Computed values

SCAN gives O substituting for N (next to 4 Ta and 2 W) in Ta3VW2N6 in Pmm2 (16.7% O) a DOS near E$_{F}$ (about ±0.4 eV) of 0.457 states/eV per atom.

DFT (PBEsol) predicts that Nb$_{5}$Te$_{2}$S$_{2}$ in C2/m, monoclinic has a DOS near E$_{F}$ (about ±0.4 eV) of 0.568 states/eV per atom.

RPBE gives N$_{O}$ (site 3 of 4) in lithium titanium oxide LiTi$_{2}$O$_{4}$ in Imm2, orthorhombic (sublattice concentration 1/20) (remark: doubtful: the average over energy may be far from the value at the Fermi level itself, and can even change the other way) a DOS near E$_{F}$ (about ±0.4 eV) of 0.231 states/eV per atom.

DFT (PBE) gives As$_{Ge}$ in A15 Nb$_{3}$Ge (sublattice concentration 1/8) (remark: doubtful) a DOS near E$_{F}$ (about ±0.4 eV) of 0.990 states/eV per atom.

DFT-LDA predicts that neutral Si$_{Ge}$ (next to 1 Pb and 3 Si) in PbSiGe$_{2}$ in P3m1, trigonal (32-atom host supercell) has a DOS near E$_{F}$ (about ±0.4 eV) of 0.148 states/eV per atom.

DFT (PBEsol) predicts that neutral H in an interstitial position in rhenium ruthenium platinum silicide Re2RuPtSi2 in Pmn2_1 (simulation box of 24 atoms) has a DOS near E$_{F}$ (about ±0.4 eV) of 0.549 states/eV per atom.

rSCAN gives the hafnium tungsten nitride HfWN$_{2}$ in P-6m2, hexagonal a DOS near E$_{F}$ (about ±0.4 eV) of 0.258 states/eV per atom.

DFT (PBEsol) predicts that RhPt intermetallic in R-3m, rhombohedral has a DOS near E$_{F}$ (about ±0.4 eV) of 1.538 states/eV per atom.